Crystal, Space group, System, Functional, Remark, Result
an O vacancy in amorphous InGaZnO4 (cooled at 3 K/ps), -, "168-atom sample no. 7, Fermi level at the conduction band minimum, against ½O2", r2SCAN meta-GGA, a learned potential made the glass; not checked against measurements, min. E_f over sites (charge state +2) 2.51 eV; min. E_f over sites (charge state 0) 2.57 eV
wurtzite AlN with Lu on 41.7% of the cation sites, -, "stress-free, one quasi-random Al28Lu20N48 cell", DFT (PBEsol), -, c-axis longitudinal acoustic velocity with piezoelectric stiffening 5.82 km/s
"Be-substituted GaN (P63mc, Ga-site dopant fraction 2.78%, dopant concentration 1.2×10²¹ cm⁻³)", -, "periodic array of neutral dopants, at the undoped r2SCAN lattice, no spin-orbit coupling", HSE06 on r²SCAN geometries, this method missed its lab check, "computed Eg(charged) − Eg(neutral) for the undoped host with as many holes in jellium -0.039 eV; increase in the optical gap ΔEg,opt (undoped host, equal hole density in jellium) 0.274 eV; hole optical effective mass (undoped host, same hole concentration, jellium background) 1.27 m₀; unscreened ħω_p (undoped host, same hole concentration in jellium) 1.15 eV"
silicon-I, -, "C at a substitutional site next to Al at a substitutional site, charge -1, atom: Si with 3 Si at 2.34 to 2.37 Å and 1 Al at 2.47 Å, 2.5 Å from the defect", HSE06 ΔSCF on r²SCAN geometries, such values missed their lab check; one k-point can split like atoms by about 0.3 eV; the frozen core may make Si's shifts 10 to 20% too large, Si 2p binding energy shift with respect to the pristine bulk -0.80 eV
gaseous Al(OH)2, -, name: dihydroxoaluminium, ωB97M-V//ωB97X-D3(BJ), a structure keeps a stray imaginary mode, energy change of the cation on relaxation from the neutral geometry -0.90 eV
amorphous HfO2 with an unpassivated surface, -, "ligand transfer O* + COF2 → O-COF* + F*, which hands F to a top Hf atom (originally bonded to 5 O), 1.19 nm² cell", RPBE//r²SCAN+rVV10, not checked against measurements; one patch of a glass that a learned potential made, activation energy from the adsorbed state 0.13 eV; ETS − E_separated reactants -0.83 eV; activation energy of the reverse reaction 1.17 eV
Al-terminated C2/m CuAl(001) under a thin melt-quenched Al2O3 layer, -, "layer of 51 atoms per nm², mean of 2 samples, cut with its top layer 0.22 Å above the next (Al) layer, termination variant 1, 146 Å² surface cell, cell with β = 125°", r²SCAN + Boltzmann transport, this method missed its lab check on pure metals; a learned potential made the layer; the bare face reconstructs in this cell, "surface diffuseness 1 − p (0 = fully specular) 0.779; (ρ_film − ρ0)·t/2 for a thick film with two identical surfaces, averaged over current directions 18.26 μΩ cm nm; thickness-normalized surface resistivity contribution, Δρ·t per surface, thick film, [010] current direction 14.37 μΩ cm nm; thickness-normalized surface resistivity contribution, Δρ·t per surface, thick film, [100] current direction 22.14 μΩ cm nm"
"strained SiO2 etching by OH⁻(aq) (ring cluster SiF2O(SiH2O), Si-O bond broken at SiF2-O)", -, "3 further explicit waters, etchant at 1 mol/L, associative path", ωB97M-V/SMD//B3LYP-D4, "this method missed its lab check; no saddle was found, so a constrained structure stands in for it", "ΔEel(separated reactants → TS1, Si–O formation + H transfer) -19.8 kJ mol⁻¹"
tetragonal PTO, P4mm, Mg at an interstitial site, r²SCAN with HSE06 band edges, a lower state may be missing; such peaks were too low in GaN, peak photon energy emitted if hole capture by the +1 charge state is radiative 1.82 eV
cubic rhodium aluminide, Pm-3m, Si incorporated on the Al sublattice, RPBE, not checked against measurements, "relative formation energy of Si (most stable site = 0) under extreme Rh-rich conditions, at which a native defect forms at no energy cost 0.00 eV; relative formation energy of Si (most stable site = 0) under extreme Al-rich conditions, at which a native defect forms at no energy cost 0.00 eV; relative formation energy of Si (most stable site = 0) at chemical potentials midway between the two limits 0.00 eV"
gaseous InMe(NiPr2), -, name: (diisopropylamido)(methyl)indium, r²SCAN-D4//ωB97X-D3(BJ), not checked against measurements, vertical ionisation energy (VIE) 6.71 eV; IP_ad 5.55 eV; vertical electron affinity 0.89 eV; adiabatic electron affinity (AEA) 1.51 eV; anion VDE 1.72 eV
"deposition reaction Mo(CO)6 + 2 SiCl4 + 4 H2 → MoSi2 + 6 CO + 8 HCl (solid MoSi2, all other species gaseous)", -, -, CCSD(T) with measured sublimation enthalpies and rev-vdW-DF2's formation energy of the solid, -, reaction enthalpy ΔH at T = 298 K 6.86 eV
an isolated pair of neutral Ca and W atoms, -, "lowest electronic state found, head-on collision, by centre-of-mass energy", scalar-relativistic LDA, not checked against measurements, apsis of the collision at 300 eV 0.838 Å; apsis of the collision at 1000 eV 0.610 Å; apsis of the collision at 3000 eV 0.4346 Å
gas-phase reaction Zr(NMe2)3(OEt) → Zr(NMe2)3(OH) + C2H4, -, -, CCSD(T)//PBE0-D3(BJ), not checked against measurements, reaction enthalpy at 298 K 60.1 kJ mol⁻¹
Cu, Fm-3m, "adsorbed atomic Cl on the (111) surface, unreconstructed, with the A step (close-packed, with a square microfacet), on the vicinal (557) surface with terraces 12.4 Å wide, one Cl per 7.6 Å of step, with Cl at the step, bonded to 2 Cu of the step's edge", r²SCAN+rVV10 on rescaled PBEsol geometries, not checked against measurements, ΔE vs. lowest-energy terrace site -0.31 eV
"F/c-TaN(100) (single adatom, clean distorted surface)", -, -, rev-vdW-DF2, "the same calculation in r2SCAN+rVV10 missed its lab check on barriers; a soft, vacancy-free slab, unlike the real crystal", lowest hopping diffusion barrier 0.891 eV; second-lowest directional hopping barrier for surface diffusion 1.076 eV
Al(111)/w-Al0.67Sc0.33N(0001)/Al(111) capacitor in short circuit, -, "8 cation planes thick, ordered alloy with zigzag chains of the rarer cation, fcc Al strained to fit the film, abrupt single-domain model, with 1/3 N added for each outermost cation at its top interface", PBEsol on r²SCAN+rVV10 geometries, "not checked against measurements; an electrode reconstructed; such voltages were far off in lab checks, mostly with the wrong sign", Vbi at D = 0 (top electron barrier minus bottom) -0.13 V
the reaction SiO* → O* + Si* on Rh(111), -, -, harmonic transition-state theory on optB88-vdW//rev-vdW-DF2, the same calculation in rev-vdW-DF2 missed its lab check on barriers, "log10(kf/s⁻¹) at 200 °C 1.1; log10(kf/s⁻¹) at 300 °C 3.1; log10(kf/s⁻¹) at 400 °C 4.4; log10 of the reverse rate constant in s⁻¹ at 300 °C, per site at unit coverages 7.2; log10 of the probability of reaction per surface impingement from the gas at 300 °C 0.0"
"a-SiCN:H (39 at.% H, Si36N22C28H54)", -, "reaction Si-C + CH3OH → Si-OCH3 + H-C of one molecule with one Si-C bond, at one 1.89 Å bond picked for a low product, with the attacked Si bonded to 1 H, 1 N and 2 C, and the leaving C to 1 H and 3 Si at angles of 90°, 110° and 146° to the bond", r²SCAN+rVV10, this method missed its lab check on reaction energies; the glass is a bond-switching model, change in Gibbs free energy on reaction at 1 bar per gaseous species and 25 °C -1.65 eV; change in Gibbs free energy on reaction at 1 bar per gaseous species and 400 °C -0.97 eV; change in Gibbs free energy on reaction at 1 bar per gaseous species and 900 °C -0.12 eV
cubic trinickel aluminide, Pm-3m, "oxygen trapped by the aluminum vacancy, O next to 4 Ni and 1 Al, including the vacancy's formation, O taken from O2 gas, removed Al referred to the pure element", RPBE on rescaled r²SCAN geometries, "not checked against measurements; run without spin, though r2SCAN would give the crystal moments", solution energy E_sol excluding zero-point energy 2.51 eV; ΔE_sol (with r2SCAN ZPE correction) 2.54 eV
"aqueous conversion of [Hg(NH3)3(H2O)2]²⁺ (trigonal bipyramidal, singlet) to [Hg(NH3)3(H2O)]²⁺ (tetrahedral, singlet)", -, balanced by liquid water, ωB97M-V/SMD//B3LYP-D4 with no outer waters, not checked against measurements, standard Gibbs free energy change at 25 °C -5.1 kJ mol⁻¹
zinc-blende indium(III) phosphide, F-43m, "vacancy on the In sublattice, charge -3, no free-carrier scattering, 1e20 defects/cm³, 300 K, relaxation-time approximation", PBEsol (partly with r²SCAN force constants) + T-matrix and Boltzmann transport, "the same calculation in r2SCAN missed its lab check on dopants that give free carriers; the defect's scattering is probably a little low; the change in the bonds probably reaches beyond the atoms calculated; from a small supercell, whose images affect the defect strongly; a lower structure may have been missed; this charge state may not be the stable one", phonon frequency at 50% thermal conductivity accumulation 0.68 THz; phonon MFP at 50% thermal conductivity accumulation 570 nm
gas-phase reaction e + MnI(CO)4 → Mn(CO)4 + I⁺ + 2e, -, -, ωB97M-V//ωB97X-D3(BJ), "not checked against measurements; includes a large, rough spin-orbit shift; a ground state's spin is unsure", thermochemical onset at 0 K 13.19 eV
N2 adsorbed on the α-quartz SiO2 (0001) surface (9.7 geminal silanols nm⁻²), -, "coverage 0.70 per nm², intact", RPBE-D3//r²SCAN+rVV10, the same calculation in r2SCAN+rVV10 missed its lab check, "adsorption energy, negative when adsorption is favourable -0.12 eV"